First-principles data

We ran scalar-relativistic r2SCAN on an isolated system of one neutral lanthanum atom and one neutral gold atom (pair potential normalized to the Coulomb repulsion of the bare nuclei, lowest electronic state obtained) (remark: not checked against measurements; r2SCAN's free La atom has a configuration that isn't the lowest in CCSD(T)) and found that its screening function (2 Å apart) is 2.63e-05, its screening function (2.2 Å apart) is -6.18e-05 and its screening function (2.4 Å apart) is -0.000113.

We ran DD-RSH-CAM on a Mo dopant on a Nb site in ferroelectric LiNbO3 and found that its distance from the Mo atom to its nearest neighbour, O (charge -2) is 2.07 Å and its displacement of the Mo atom from the lattice site (charge -2) is 0.16 Å.

We ran r2SCAN+rVV10//rev-vdW-DF2 on O atom transfer from adsorbed HCHO to the Si-terminated CoSi2(111) surface, leaving CH2* (remark: not checked against measurements) and found that its reaction energy (each species adsorbed separately) is -0.50 eV.

We ran scalar-relativistic MP2 on an isolated system of one neutral neon atom and one neutral zirconium atom (pair energy minus the sum of the isolated-atom energies, lowest state found) (remark: not checked against measurements) and found that its interaction energy (0.7 Å apart) is 270.9 eV, its interaction energy (0.8 Å apart) is 162.2 eV, its interaction energy (1.1 Å apart) is 44.67 eV, its interaction energy (1.2 Å apart) is 29.77 eV, its interaction energy (1.3 Å apart) is 19.75 eV and its interaction energy (1.4 Å apart) is 13.08 eV.

We ran r2SCAN+rVV10 on a C atom (in C4H11NSi; bonded to 3 H and C; one of 2 alike) of the adsorbed product of the step O-SiH2(NEt2)* + H → O-SiH(NEt2)* + H2 (earlier: SiH2(NEt2)2 binds at O-H and loses NEt2 as HNEt2) on α-cristobalite SiO2(101) with 4.9 single silanols per nm² (coverage 0.61 per nm²) (remark: the product may have lower forms) and found that its bond length C-H is 1.09 Å, its bond length C-C is 1.52 Å and its height above the adsorbate-free surface's top heavy atom is 1.7 Å.

When the gas-phase dissociative ionization e⁻ + ZrF2(NMe2)2 → ZrF2(NMe2)⁺ + NMe2 + 2 e⁻ is calculated with PBE0-D3(BJ)//ωB97X-D3(BJ) (remark: not checked against measurements), the thermochemical threshold energy at 0 K is 10.30 eV.

When the reduction half-reaction [Ru(SO4)(H2O)5]⁺ + e⁻ → [Ru(SO4)(H2O)5] in water (ligand, in any protonation state: sulfate) is calculated with ωB97M-V/SMD//B3LYP-D4 with 12 explicit outer waters (remark: the method's mean absolute error on like measurements is 0.19 V; a structure keeps a stray imaginary mode), the standard reduction potential vs SHE is 0.30 V.

We ran HISS on an unsaturated bond on a Si atom bonded to three other Si atoms, close to the interface of Al2O3 on Si(001) (0.9 Å into the Si from interface 1, the upper (001) face of Si against Al2O3, total charge +1, reaction: Si-H + H on an anion → bare Si + H2) (remark: one path at one site in one model; the end was held apart, and is no minimum; the same calculation in HSE06 missed its lab check) and found that its reaction energy (final less initial state) is 2.19 eV.

When Cl8Nb3 (space group P-3m1) is calculated with rev-vdW-DF2 (remark: not checked against measurements; open d shells are described poorly without a U), the harmonic free energy of formation at 200 °C (from solid Nb and Cl2 gas at 1 bar) is -1.167 eV/atom, the harmonic free energy of formation at 300 °C (from solid Nb and Cl2 gas at 1 bar) is -1.105 eV/atom and the harmonic free energy of formation at 400 °C (from solid Nb and Cl2 gas at 1 bar) is -1.043 eV/atom.

When the etch step (*N)2(*NH)Si(NH2) + HF(g) → (*N)2SiF(NH2)···*NH2 (HF adding across the Si-N back bond (to *NH), with a neighbouring group of the surface as the proton's relay) on a-Si3N4 (NH2 areal density = 4.3 nm⁻², NH areal density = 4.3 nm⁻²) (at the Si that starts bonded to N at 1.71, N at 1.71, N at 1.81 and N at 1.85 Å, 1.16 nm² cell) is calculated with r2SCAN+rVV10 (remark: its edge-sharing tetrahedra may be unusually reactive; one patch of a glass that a learned potential made; one site of one small amorphous model; other bonds change too; the surface is metastable, as it has a lower form), the zero-point correction to the reaction energy (from the separated reactants to the product) is 0.13 eV.

When the complex formed by a F dopant on an O site and a N monovacancy in sinoite (N2OSi2) (charge +1, spin 1/2, about C1 symmetry, nucleus: Si with 1 O at 1.60 Å and 2 N at 1.70 to 1.73 Å, 3.2 Å from the atom with the most spin) is calculated with PBEsol on HSE06 geometries (remark: this charge is never the stable one; the isotropic part lacks core polarization), the isotropic ²⁹Si hyperfine coupling a is -344 MHz and the axial ²⁹Si hyperfine coupling b (A∥ = a + 2b) is -26.2 MHz.

When CN adsorbed on RhAl(110) exposing both Al and Rh atoms is calculated with rev-vdW-DF2, the shortest bond from adsorbate C to surface Rh is 1.96 Å, the shortest bond from adsorbate C to surface Al is 2.25 Å, the shortest bond from adsorbate N to surface Al is 2.17 Å and the C-N bond length within the adsorbate is 1.21 Å.

When a C atom (bonded to 3 F and C; one of 2 alike) of intact adsorbed hexafluoroacetylacetone (enol) on fluorinated m-HfO2(-111) slab with 18.3 F atoms per nm² of surface (adsorbed at a surface density of 0.76 × 10¹⁴ per cm²) is calculated with r2SCAN ΔSCF on r2SCAN+rVV10 geometries (remark: its lab check passed, but had no case like this; the surface is metastable, as it has a lower form; a bond of the surface opens), the core-level C 1s binding energy (from the vacuum level of the adsorbate-free surface, calibrated to one measured line) is 298.67 eV.

When an isolated system of one neutral rubidium atom and one neutral lead atom (pair energy minus the sum of the isolated-atom energies, lowest state found) is calculated with scalar-relativistic MP2 (remark: not checked against measurements; lacks spin-orbit coupling, which matters here), the interaction energy (1.1 Å apart) is 183.9 eV, the interaction energy (1.2 Å apart) is 123.9 eV, the interaction energy (1.3 Å apart) is 85.06 eV, the interaction energy (1.4 Å apart) is 59.17 eV, the interaction energy (1.5 Å apart) is 41.53 eV and the interaction energy (1.6 Å apart) is 29.33 eV.

When a C atom (in C6H18N3Si; bonded to 3 H and N; C-N 1.45 Å; one of 5 alike) of reacted SiH(NMe2)3 (split into C6H18N3Si (on O and Zn) and H (on Ga)) on bare a-InGaZnO4 surface (adsorbed at a surface density of 0.86 × 10¹⁴ per cm²) is calculated with r2SCAN ΔSCF on r2SCAN+rVV10 geometries (remark: its lab check passed, but had no case like this; one small patch, and a learned potential made the glass; other products may be lower), the core-level C 1s binding energy (from the vacuum level of the adsorbate-free surface, calibrated to one measured line) is 291.79 eV.

We ran transition-state theory on r2SCAN+rVV10 on the reaction [C3H9O3Si]* + HfCl4 → Cl* + [C3H9O3Si]HfCl3* at a full inhibitor layer of trimethoxy(phenyl)silane (bound by SiPh(OMe)3 → SiC9H13O3* + ½ H2; 1.3 per nm²) on bare W(110) (1.48 nm² cell, gas at 10 Pa) (remark: not checked against measurements; a lower path may exist; from a constrained structure, not a true saddle; the product can fall back, so it assumes a further step that takes 1 s; the top may be a constrained point on the way into the layer; with estimated vibrations) and found that its log10 of the net rate per site in s⁻¹, ignoring competing reactions (150 °C) is 2.3, its log10 of the net rate per site in s⁻¹, ignoring competing reactions (250 °C) is 1.9 and its log10 of the net rate per site in s⁻¹, ignoring competing reactions (350 °C) is 0.3.

When a Ga atom (bonded to 4 O at 1.81 to 1.96 Å) in amorphous indium gallium zinc oxide with an atomic ratio of In:Ga:Zn = 2:2:1 (defect-free, melt-quenched sample 2) is calculated with HSE06 on r2SCAN geometries (remark: such values missed their lab check; a learned potential made the glass), the quadrupole coupling C_Q of ⁷¹Ga is 23.4 MHz.

We ran transition-state theory on rev-vdW-DF2//r2SCAN+rVV10 on the reaction [C5H6O2]H* + AlMe2(OiPr) → [C5H6O2]AlMe(OiPr)* + CH4 (AlMe2(OiPr) = isopropoxodimethylaluminium) at a full inhibitor layer of acetylacetone (enol) (bound by Hacac → C5H7O2* + ½ H2; 2.5 per nm²) on Ru (0001), bare (in-plane cell area 1.57 nm², pressure of the gas 10 Pa) (remark: not checked against measurements; with estimated vibrations) and found that its log10 of the rate constant of the reaction from the adsorbed state in s⁻¹ (250 °C) is -0.4.

We ran r2SCAN + Boltzmann transport with a constant mean free path on Re4Si2Y (space group P4_2/mnm) (relaxed using the r2SCAN functional) (remark: this method missed its lab check; the bands' parts of the mean Hall coefficient nearly cancel, so unequal scattering could change even its sign; so anisotropic that a polycrystal's value can lie far from the mean) and found that its apparent carrier density from the size of the mean Hall coefficient at 295 K is 10.5 ×10²² cm⁻³ and its Hall mobility at 295 K per nm of mean free path is 0.375 cm²/(V s).

When the gas-phase dissociative electron attachment e⁻ + SO2 → SO⁻ + O is calculated with r2SCAN-D4//ωB97X-D3(BJ) (remark: not checked against measurements), the thermochemical threshold energy at 0 K is 4.43 eV.

When a Cl atom (in Cl3Hf; bonded to Hf, and to Al of the surface; Cl-Hf 2.60 Å, Cl-surface Al 2.24 Å) of the adsorbed product of the step HfCl4 → HfCl3* + Cl* on Al2O3(0001) (α phase, clean surface) (adsorbed at a surface density of 0.73 × 10¹⁴ per cm²) is calculated with HSE06 ΔSCF on r2SCAN+rVV10 geometries (remark: its lab check passed, but had no case like this; the product may have lower forms), the core-level Cl 2p3/2 binding energy (from the vacuum level of the adsorbate-free surface, calibrated to one measured line) is 204.76 eV.

We ran r2SCAN+rVV10 on the reaction OH* → O* + H* (ligand's decomposition on a metal; following H2O → OH* + H) on bare Ir(111) facet (cell cross-section 1.02 nm² parallel to the surface) and found that its activation barrier is 1.03 eV and its reverse barrier is 1.29 eV.

We ran r2SCAN on r2SCAN+rVV10 geometries on a surface Si atom (bonded to 3 Si, and to Cl of the adsorbate; 0.4 Å below the adsorbate-free surface's top heavy atom; one of 3 alike) beside reacted GaCl3 (split into Ga (on Si) and 3 × Cl (on Si)) on adsorbate-free Si(100) with buckled Si-Si dimers in a p(2×2) arrangement (adsorbed at a surface density of 0.85 × 10¹⁴ per cm²) (remark: other products may be lower) and found that its Bader charge of Si (ground state) is 0.50 e, its Bader charge of Si (with the core hole, counting its charge) is -0.58 e and its range of the initial-state Si 2p3/2 shifts over the like atoms (highest less lowest) is 0.17 eV.

When the gas-phase dissociative electron attachment e⁻ + ReO2(OMe) → ReO(OMe) + O⁻ is calculated with B2GP-PLYP-D3(BJ)//ωB97X-D3(BJ) (remark: not checked against measurements), the thermochemical threshold energy at 0 K is 5.80 eV.

When an inhibitor layer of pinacolborane (bound by HBpin → BC6H12O2* + ½ H2) on bare Mo(110) (1.54 nm² cell) is calculated with rev-vdW-DF2//r2SCAN+rVV10 (remark: r2SCAN+rVV10 missed its lab check on layers' densities and losses; its electronic state is in doubt; this form may be reached only by further steps), the reaction energy per added molecule (from 2.6 to 3.3 per nm²) is 4.12 eV.

When CaIn4Rh (space group Pmma) (r2SCAN-relaxed structure, b < c < a) is calculated with HSE06 + Boltzmann transport with a constant mean free path (remark: the same calculation in r2SCAN missed its lab check), the apparent carrier density from the size of the mean Hall coefficient at 295 K is 0.920 ×10²² cm⁻³ and the Hall mobility at 295 K per nm of mean free path is 2.33 cm²/(V s).

We ran PBEsol+SOC + Landauer transport on the bcc Mo(110) / Hf-terminated CuAl2-type Hf2Si(110) junction (listed from the bottom up, matched at 10:3 surface cells, strained by up to 1%, close-packed rows parallel) (remark: the same calculation in r2SCAN missed its lab check on sharp joins of pure metals; an idealized interface; a lower structure may exist) and found that its specific resistance is 4.34 fΩ m², its mean electron reflection probability (incident from the lower Mo) is 86.7 %, its mean electron reflection probability (incident from the upper Hf2Si) is 47.0 % and its Landauer conductance per area is 0.1539 ×10¹⁵ S/m².

We ran PBEsol ΔSCF on HSE06 geometries on a Zn atom (bonded to 4 O at 1.92 to 2.15 Å; 6.9 Å into the amorphous InGaZn4O7 from the interface) in a stack of amorphous InGaZn4O7 with an amorphous Al2O3 overlayer (remark: atoms' shifts narrowly missed their lab check; one small model of the interface) and found that its core-level Zn 2p binding-energy shift (relative to the mean line inside the amorphous InGaZn4O7) is -0.27 eV, its initial-state part of the Zn 2p shift (relative to the mean line inside the amorphous InGaZn4O7) is -0.26 eV and its final-state (screening) part of the Zn 2p shift (relative to the mean line inside the amorphous InGaZn4O7) is -0.01 eV.

When the reaction 1/2 [CoCl2]2(g) + H2(g) → Co(s) + 2 HCl(g) is calculated with optB88-vdW//rev-vdW-DF2 (remark: this method missed its lab check, putting depositions too far uphill), the electronic reaction energy is -0.54 eV, the reaction free energy with each gas at 1 bar (200 °C) is -0.73 eV, the reaction free energy with each gas at 1 bar (300 °C) is -0.77 eV and the reaction free energy with each gas at 1 bar (400 °C) is -0.81 eV.

When the gas-phase reaction WCl5(AsH3) → WCl5 + AsH3 is calculated with a collision-limit estimate on ωB97M(2)//PBE0-D3(BJ) (remark: not checked against measurements; spin-orbit coupling is treated only roughly), the log10 of an upper bound on the high-pressure rate constant in s⁻¹ (200 °C) is 10.9, the log10 of an upper bound on the high-pressure rate constant in s⁻¹ (300 °C) is 11.9 and the log10 of an upper bound on the high-pressure rate constant in s⁻¹ (400 °C) is 12.6.

We ran ωB97M-V//ωB97X-D3(BJ) on the gas-phase addition Mo((CH3)3CN)2(N(CH3)2)2 + H2 → MoH((CH3)3CNH)((CH3)3CN)(N(CH3)2)2 and found that its Eckart tunneling factor at the highest transition state (100 °C) is 9.5, its Eckart tunneling factor at the highest transition state (200 °C) is 3.2, its Eckart tunneling factor at the highest transition state (300 °C) is 2.1 and its Eckart tunneling factor at the highest transition state (400 °C) is 1.7.

We ran LAK on Cu2Si2Sr (space group I4/mmm) (remark: not checked against measurements) and found that its Fermi surface area summed over both spins is 24.3 Å⁻², its mean Fermi velocity is 8.56 ×10⁵ m/s and its density of states at the Fermi level is 0.309 states/(eV atom).